rhombohedral BiCsSe₂ (R3̄m, #166), on the lattice of SmCsSe2 / r2SCAN meta-GGA / bulk modulus 33 GPa
orthorhombic BaCa₅ZrO₈ (Immm, #71) / MACE-MPA-0 (machine-learned potential) / bulk modulus 90 GPa
orthorhombic BaZnInGa₂ (Imm2, #44) / r2SCAN meta-GGA / bulk modulus 50 GPa
PtNi5Si6 (Pmm2) / PET-OMat-S (machine-learned potential) (remark: doubtful) / bulk modulus 172 GPa
monoclinic AuS (gold monosulfide) (P2₁/c, #14) / DFT (PBEsol) / bulk modulus 51 GPa
orthorhombic BeHg₃Se₂Te₂ (Cmm2, #35) / PET-MAD-S 1.6+D3(BJ) (machine-learned potential) / bulk modulus 50 GPa
Cs2Li4Ac2BiSb3 (Cm) / PET-MAD-S 1.6 (machine-learned potential) / bulk modulus 21 GPa
tetragonal V₅MoFe₄ (P4/mmm, #123) / PET-OMat-S (machine-learned potential) / bulk modulus 198 GPa